## PbS3 (lead sulfide) (P21/m)
r2SCAN+rVV10 results
density: 4.95 g/cm³
energy above competing phases: 84 meV/atom
cohesive energy: 3.33 eV/atom

## Fe-Ir compound Fe5Ir7 (Cmmm), (010) slab
r²SCAN results
work function: 4.66 eV